Simulation summary

La$_{2}$SeSAt$_{2}$ (space group Cm, #8); HSE06+D3(BJ); mixing enthalpy with respect to R$\bar{3}$m LaSAt and R$\bar{3}$m LaSeAt: 12.63 meV/atom